DFT results

Crystal; Symmetry; Case; Method; Remark; Result
MnPt₈Ga₇Sn₈; F4̄3m, No. 216; -; r²SCAN; -; B0 115 GPa
MnFe₁₄Si; Cmmm, No. 65; interstitial Fe; r²SCAN; with one Mn atom pushed out of its site; relaxation volume of one Fe interstitial 18.6 Å3